DFT results

formula	symmetry	case	theory	D(E) averaged from about 0.4 eV below to about 0.4 eV above E_F [states/eV per atom]	spin polarisation in the vicinity of the Fermi level [%]	highest spin magnetic moment among all atomic sites [μ_B]
Co5 Ir3	No. 42	under -3.6% of biaxial strain in the (100) plane ({11-20} on the underlying hexagonal axes)	GGA-PBE	1.145	-8.05	1.521